Q: What does r2SCAN+rVV10 give for perovskite BaZrO3 with 4 Hf for Zr in 8 formula units (one quasi-random cell, stress-free, space group P42/mmc) (remark: not checked against measurements)?
A: The mean barium–ligand distance is 2.956 Å, the d_min of Ba bonds is 2.950 Å, the ECN of Ba is 12.0, the greatest distance of any Ba atom from its ideal site is 0.01 Å, the mean zirconium–ligand distance is 2.095 Å and the d_min of Zr bonds is 2.088 Å.